Within r2SCAN+D3(BJ)-ATM, substitutional Al on the In site ($\mathrm{Al_{In}}$) (site 1 of 2) in CdIn$_{2}$SeTe$_{3}$ (space group P1) (substituted fraction x = 1/10) is found to have a computed largest spacing between adjacent energy levels near the Fermi level of 1.403 eV and a computed energy gap between occupied and unoccupied states of 1.403 eV.